First-principles data

Formula	Case	Functional	Remark	Result
dimerized Ge(100) (2×1) with a monolayer of H, one on each dimer atom	F atom (bonded to Ge of the surface; F-surface Ge 1.79 Å) of reacted XeF2 (split into Xe (with no bond to the surface) and 2 × F (on Ge)), adsorbed at an areal density of 0.78/nm²	PBEsol ΔSCF on r2SCAN+rVV10 geometries	not checked against measurements; other products may be lower	ΔBE(F 1s) vs. F bonded to Xe in XeF2(g) -2.31 eV
pristine Cu(100)	F atom (bonded to 2 Cu of the surface; F-surface Cu 2.05 to 2.10 Å; one of 2 alike) of reacted SF6 (split into F3S (with no bond to the surface) and 3 × F (on Cu)), adsorbed at an areal density of 0.99/nm²	PBEsol ΔSCF on r2SCAN+rVV10 geometries	not checked against measurements; other products may be lower	BE(F 1s) + Φ(adsorbate-free surface) − BE(F 1s, F bonded to S in SF6 gas) -6.48 eV
hydroxylated (0001) surface of α-Al2O3 with a bridging OH density of 15.3 nm⁻²	F atom (in C5HF6O2, which has no bond to the surface; bonded to C; one of 6 alike) of reacted hexafluoroacetylacetone (enol) (split into C5HF6O2 (with no bond to the surface) and H (on O)), adsorbed at an areal density of 0.73/nm²	HSE06 ΔSCF on r2SCAN+rVV10 geometries	not checked against measurements; other products may be lower	core-level F 1s binding-energy shift relative to F bonded to C in gaseous Hhfac, a mean over 6 such atoms -1.98 eV
bare, unpassivated (-111) surface of the monoclinic polymorph of HfO2	F atom (bonded to C; one of 5 alike) of intact adsorbed hexafluoroacetylacetone (enol), adsorbed at an areal density of 0.76/nm²	r2SCAN ΔSCF on r2SCAN+rVV10 geometries	not checked against measurements; at best metastable, as a reacted form is lower	core-level F 1s binding-energy shift relative to F bonded to C in gaseous Hhfac, a mean over 5 such atoms -1.08 eV; initial-state part of the F 1s shift (relative to F bonded to C in gaseous Hhfac, a mean over 5 such atoms) -0.02 eV; final-state (screening) part of the F 1s shift (relative to F bonded to C in gaseous Hhfac, a mean over 5 such atoms) -1.06 eV